Calculated properties

According to r²SCAN, GaNb2 (P42/mnm) has a nearest neighbours (Nb–Nb) of 2.55 Å and a nearest neighbours (Ga–Ga) of 2.68 Å.
According to r²SCAN, Nb2PdSn (Immm) has a colour CIELAB (L*) of 78, a colour CIELAB (a*) of 2, a colour CIELAB (b*) of -3 and a colour CIELAB (C*) of 4.
At the r2SCAN+rVV10 shifted to the HSE06 gap level, UTlOBr4 (C2/m) shows an onset of direct absorption at 1 per μm of 3.33 eV, a calculated onset above band gap of 0.59 eV, an onset of direct absorption at 10 per μm of 3.70 eV, a direct absorption at 589 nm of 0.00 per μm and an efficiency of an ideal solar cell 0.5 μm thick by direct absorption of 2.0 %.
At the r²SCAN level, Sn2RhMg3 (Immm) shows an elastic constant (C11) of 93.8 GPa, an elastic constant (C12) of 50.7 GPa, an elastic constant (C13) of 62.6 GPa, an elastic constant (C22) of 105 GPa, an elastic constant (C23) of 27.0 GPa and an elastic constant (C33) of 132 GPa.
At the r²SCAN level, Ga5AgSr2 (Cmcm) shows an interband ε2 (0.5 eV) of 72, an interband ε2 (0.75 eV) of 58, an interband ε2 (1 eV) of 36, an interband ε2 (1.25 eV) of 33, an interband ε2 (1.5 eV) of 26 and an interband ε2 (2 eV) of 22.
According to r2SCAN+rVV10, YLiNaCl5 (C2/c) has an electron effective mass of 2.00 m_e.
According to r²SCAN, Sn2CuAgS4 (Fmm2) has a states at Fermi level with spin-orbit coupling of 0.13 per eV per atom.
According to r2SCAN+rVV10, BiIn2Sb (I-42d) has an elastic constant (C11) of 58.7 GPa, an elastic constant (C12) of 33.4 GPa, an elastic constant (C13) of 33.5 GPa, an elastic constant (C33) of 58.5 GPa, an elastic constant (C44) of 26.1 GPa and an elastic constant (C66) of 26.0 GPa.
At the r²SCAN level, Ga6Pd4Sr (P-6m2) shows a unscreened plasma energy of free electrons of 5.33 eV, a least unscreened plasma energy over polarisations of 4.24 eV, a lowest plasmon of 13.14 eV, a plasmonic quality −ε1/ε2 at 633 nm of 0.96, a sunlight absorbed by an opaque piece of 28 % and a daylight through a 10 nm film of 29 %.
According to r²SCAN, Mg2CuBaSe4 (Cmcm) has a volume of 24 Å³/atom.
At the r2SCAN+rVV10 level, Rb3YNp2Te6 (C2/m) shows an electrons per atom (filled shells, Te 5s) of 1.7, a band centre from the valence band top (filled shells, Te 5s) of -10.42 eV, an electrons per atom (filled shells, Te 5p) of 4.8 and a band centre from the valence band top (filled shells, Te 5p) of -2.07 eV.
According to r²SCAN, LaSc2Cu4Al (R-3m) has a mean Bader basin volume (La) of 25.2 Å³, a mean Bader basin volume (Sc) of 11.7 Å³, a mean Bader basin volume (Cu) of 21.9 Å³ and a mean Bader basin volume (Al) of 12.1 Å³.